Calculated properties

Crystal & Symmetry & Theory & Result \\
\hline
potassium indium iodide (KIn2I3) & I4/mmm & r2SCAN+rVV10 & average Bader volume per K atom 22.4 Å³; average Bader volume per In atom 32.7 Å³; average Bader volume per I atom 53.8 Å³ \\
Sc-Ag-Zn compound ScAg3Zn8 & P3m1 & r2SCAN & lightness in the CIE L*a*b* color space 83; CIELAB a* 1; CIELAB b* 3; metric chroma C*ab 3 \\
In-Sn compound In7Sn5 & Pmm2 & r2SCAN & ΔEf 0.1 eV per atom \\
BaIn2CrF8 & P-1 & r2SCAN+U & energy above the convex hull 82 meV per atom; volumetric mass density 4.88 g cm⁻³ \\
Ba5In4Te4S7 & Imm2 & r2SCAN+rVV10 & normalized first moment of the occupied Te 5s projected density of states about the VBM -10.38 eV; occupation n_5p per Te atom 4.7; normalized first moment of the occupied Te 5p projected density of states about the VBM -1.74 eV; occupation n_3p per S atom 5.1; normalized first moment of the occupied S 3p projected density of states about the VBM -1.98 eV \\
Cr-Rh-Pt compound CrRhPt & C2/m & r2SCAN with spin–orbit coupling & MAE density 2.41 MJ/m³; E_MCA 0.63 meV per magnetic atom \\
Ca-Y-Au compound CaYAu2 & P4/mmm & r2SCAN & ε2^inter(0.5 eV) 54; ε2^inter(0.75 eV) 20; ε2^inter(1 eV) 8.7; ε2^inter(1.25 eV) 5.4; ε2^inter(1.5 eV) 5.9; ε2^inter(2 eV) 4.3 \\
RaPbSi2O6 & Cmcm & r2SCAN & electron effective mass 0.82 m₀ \\
Yb-Cu-Al compound Yb6Cu16Al7 & Fm-3m & r2SCAN & g(EF) 1.00 per eV per atom \\
Mn2CrTi3P6O24 & R3 & r2SCAN+U & incompressibility 138 GPa \\
thallium iron chloride (Tl3FeCl5) & I422 & r2SCAN+U+rVV10 & first-order pressure coefficient of the electronic gap -35.6 meV/GPa; theoretical band gap volume deformation potential 0.85 eV; theoretical direct band gap deformation potential ∂Eg,dir/∂ln V 1.03 eV; d ln M/d ln V 0.01; bulk modulus B 23.7 GPa \\
Ca-Ir-Zn compound CaIrZn & C2/m & r2SCAN & ε2^inter(3 eV) 13; ε2^inter(5 eV) 5.6 \\